First-principles data

At the r2SCAN level, intermetallic TaNb₆Al(1 1 0) surface (space group Pm3̄) shows an E_surf of 2.56 J/m2.
At the Boltzmann equation in the hybrid HSE06 level, KGa₃Al₂SnP₆ (space group P3m1) (temperature: 300) shows an average κL at room temperature (HSE06, BTE) of 13.33 W/m·K, a phonon thermal conductivity κph at room temperature in the direction of poorest heat conduction, calculated with HSE06 of 2.24 W/m·K, a HSE06 anisotropy ratio (max/min) of the lattice thermal conductivity at room temperature of 8.4, a HSE06 average phonon linewidth-to-frequency ratio at room temperature of 0.6 % and a κC/(κP + κC) at room temperature (phonon BTE, HSE06) of 0.59 %.
At the r2SCAN level, the (0 1 0) face of yttrium indium carbide Y₃InC₂ (space group Pmmn) shows an E_surf of 0.69 J/m2.
At the Boltzmann equation in r2SCAN+U level, Mg2NiO3 (space group P-3m1) (temperature: 300) (remark: without scattering by spins) shows an isotropically averaged lattice contribution to the thermal conductivity at room temperature (DFT+U, r2SCAN functional) of 24.6 W/m·K, a minimum over directions of the lattice thermal conductivity κl at room temperature from Boltzmann transport using r2SCAN with a Hubbard U correction of 18.81 W/m·K and a lattice thermal conductivity anisotropy κ_max/κ_min at room temperature (r2SCAN+U, BTE) of 1.46.
According to r2SCAN, BeB₂O₄ (space group I4̄2d) has a decomposition energy (negative if stable) of 124 meV/atom.
According to r2SCAN, the lithium scandium oxide LiScO₂ (space group I4₁/amd) has an E_form of -3.25 eV/atom.
According to r2SCAN+rVV10, HgGeTe(0001) surface (space group P3m1) has an E_surf of 0.36 J/m2.
According to HSE06, Ca2GeTeO7 (space group Imma) has a volume per atom of 11.7 Å^3/atom.
At the PBEsol level, the barium platinum boride BaPt₂B₂ (space group I4/mmm) shows a bulk modulus of 106 GPa.
At the r2SCAN+U level, the potassium copper oxide K₃CuO₂ (space group Pnnm) shows a volume per atom of 20.3 Å^3/atom.
Experiment gives GeSe (Pnma) a density of 5.6 g/cm³ and a cohesive energy of 642 kJ/mol (heats of formation). At the r2SCAN+rVV10 level, α-GeSe shows a ρ_calc of 5.32 g/cm^3, a decomposition energy (negative if stable) of 29 meV/atom and a cohesive energy per atom of 3.59 eV/atom.
At the AMSET (on r2SCAN's bands) level, the cesium gallium antimonide Cs₂GaSb₂ (space group Pnma) shows a photodiode electron mobility μn of 18.5 cm²/Vs and a photodiode hole mobility μh of 5.4 cm²/Vs.